C₄H₈N₁₀O₈ [P-1, No. 2], at 4.5 GPa | rVV10 | hole effective mass (harmonic mean over directions): 2.816 mₑ
Pb₂CdSSe₂ [I4mm, No. 107], +0.8% biaxial strain in the (001) plane | DFT-HSE06 | computed Eg: 0.55 eV